{"formula": "bare ruthenium(0001)", "case": "reaction [C6H17N2Si]* + MoO2Cl2 → Cl* + [C6H17N2Si]MoO2Cl* at a full inhibitor layer of bis(dimethylamino)dimethylsilane (bound by SiMe2(NMe2)2 → SiC6H17N2* + ½ H2; 1.9 per nm²), in-plane cell area 1.57 nm²", "xc": "rev-vdW-DF2//r2SCAN+rVV10", "remark": "not checked against measurements", "reaction energy to the adsorbed products, relative to the separated reactants [eV]": -0.72}
{"formula": "CH3CH2C(C)O* → CH3CHC(C)O* + H* on Mo(321)", "xc": "rev-vdW-DF2", "remark": "not checked against measurements", "reaction energy for separately adsorbed reactants and products [eV]": -0.24}